bare amorphous Al2O3, C atom (in CH3; bonded to 3 H, and to Al of the surface) of reacted InMe3 (split into C2H6In (on O) and CH3 (on Al)), coverage 0.90 per nm² | r²SCAN+rVV10 (remark: one small patch, and a learned potential made the glass; other products may be lower) | carbon–hydrogen bond length 1.10 Å | adsorbate–surface C–Al bond length 1.97 Å | z coordinate relative to the highest non-hydrogen atom of the slab without adsorbate 1.6 Å
α-cristobalite SiO2(101) with 4.9 single silanols per nm², C atom (in C8H19HfN2O2; bonded to 3 H and C; C-C 1.49 Å) of the adsorbed product of the step O-Hf(NEtMe)3* + AcOH → O-Hf(NEtMe)2(OAc)* + HNEtMe (earlier: Hf(NEtMe)4 binds at O-H and loses NEtMe as HNEtMe), coverage 0.61 per nm² | r²SCAN+rVV10 (remark: the product may have lower forms) | carbon–hydrogen bond length 1.09 Å | z coordinate relative to the highest non-hydrogen atom of the slab without adsorbate 2.5 Å
bare TiN(100), C atom (in C10H24N3W; bonded to 3 H and C; one of 6 alike) of the adsorbed product of the step W(NtBu)2(NMe2)2 → W(NtBu)2(NMe2)* + NMe2*, coverage 0.86 per nm² | r²SCAN+rVV10 (remark: the product may have lower forms) | carbon–hydrogen bond length 1.09 Å | carbon–carbon bond length 1.53 Å | z coordinate relative to the highest non-hydrogen atom of the slab without adsorbate 3.5 Å
bare GaN(10-10), C atom (in C5HF6O2; bonded to H and 2 C) of reacted hexafluoroacetylacetone (enol) (split into C5HF6O2 (on Ga and N) and H (on N)), coverage 1.01 per nm² | r²SCAN+rVV10 (remark: other products may be lower) | carbon–hydrogen bond length 1.08 Å | shortest C–C bond 1.35 Å | longest C–C bond length 1.52 Å | z coordinate relative to the highest non-hydrogen atom of the slab without adsorbate 2.3 Å
H/Ge(111) (1 ML, one H on each top Ge), C atom (in C3H9Si; bonded to 3 H and Si; one of 3 alike) of the adsorbed product of the step Ge-H* + SiMe3(NMe2) → Ge-SiMe3* + HNMe2, surface concentration Γ = 0.80 nm⁻² | r²SCAN+rVV10 (remark: the product may have lower forms) | carbon–hydrogen bond length 1.09 Å | carbon–silicon bond length 1.87 Å | z coordinate relative to the highest non-hydrogen atom of the slab without adsorbate 3.2 Å
adsorbate-free Cu(111), C atom (bonded to 3 H and C; one of 3 alike) of intact adsorbed tBuNHNH2, surface concentration Γ = 1.14 nm⁻² | r²SCAN+rVV10 | carbon–hydrogen bond length 1.09 Å | carbon–carbon bond length 1.52 Å | z coordinate relative to the highest non-hydrogen atom of the slab without adsorbate 3.5 Å
pristine NiSi(010) in the Pnma setting with b as the smallest lattice parameter, C atom (bonded to 2 H and 2 C) of intact adsorbed CpH, surface concentration Γ = 0.89 nm⁻² | r²SCAN+rVV10 (remark: the thin slab distorts; the surface is metastable, as it has a lower form) | carbon–hydrogen bond length 1.10 Å | shortest C–C bond 1.53 Å | longest C–C bond length 1.55 Å | z coordinate relative to the highest non-hydrogen atom of the slab without adsorbate 2.3 Å
adsorbate-free Co(0001), C atom (in CH3; bonded to 3 H, and to 3 Co of the surface) of the adsorbed product of the step InMe3 → InMe2* + Me*, surface concentration Γ = 1.19 nm⁻² | r²SCAN+rVV10 (remark: the product may have lower forms) | carbon–hydrogen bond length 1.11 Å | shortest C(adsorbate)–Co(surface) bond length 2.16 Å | distance from C to the farthest surface Co atom bonded to it 2.17 Å | z coordinate relative to the highest non-hydrogen atom of the slab without adsorbate 1.7 Å
H-terminated Si(100)-(2×1) (one H per dimer atom), C atom (in C5H5; bonded to H and 2 C; one of 4 alike) of the adsorbed product of the step Si-H* + CoCp2 → Si-C5H5* + CoH(C5H5), surface concentration Γ = 0.85 nm⁻² | r²SCAN+rVV10 (remark: the product may have lower forms) | carbon–hydrogen bond length 1.08 Å | shortest C–C bond 1.36 Å | longest C–C bond length 1.44 Å | z coordinate relative to the highest non-hydrogen atom of the slab without adsorbate 2.4 Å
bare β-Si3N4(0001), C atom (in C5H5Mg; bonded to H, 2 C and Mg; one of 2 alike) of reacted MgCp2 (split into C5H5Mg (on N and Si) and C5H5 (on Si)), coverage 0.67 per nm² | r²SCAN+rVV10 (remark: the surface is metastable, as it has a lower form; other products may be lower) | carbon–hydrogen bond length 1.08 Å | shortest C–C bond 1.35 Å | longest C–C bond length 1.51 Å | carbon–magnesium bond length 2.47 Å | z coordinate relative to the highest non-hydrogen atom of the slab without adsorbate 2.1 Å
aminated monoclinic HfO2(001) with 3.8 × 10¹⁴ cm⁻² bridging NH2 and 3.8 × 10¹⁴ cm⁻² bridging OH, C atom (bonded to 3 H and C; C-C 1.48 Å) of intact adsorbed acetylacetone (enol), surface concentration Γ = 0.95 nm⁻² | r²SCAN+rVV10 (remark: the surface is metastable, as it has a lower form; at best metastable, as a reacted form is lower) | carbon–hydrogen bond length 1.09 Å | z coordinate relative to the highest non-hydrogen atom of the slab without adsorbate 3.5 Å